First-principles data

DFT (r2SCAN) predicts that Ti2GaN [P63/mmc] has a volume per atom of 12.9 A^3/atom.

DFT (r2SCAN) gives ScRuSn₂ [P4₂/mnm] (remark: the magnetic order is undecided) a magnetic moment per atom of 0.00 μB/atom.

hybrid DFT (HSE06) gives Li₂Ag₅F₁₂ [P-1] a calculated smallest direct gap of 2.80 eV.

r2SCAN+U predicts that Tm₂Cr₂O₇ [I4₁/a] (remark: 4f levels left out) has a calculated E_g of 0.43 eV.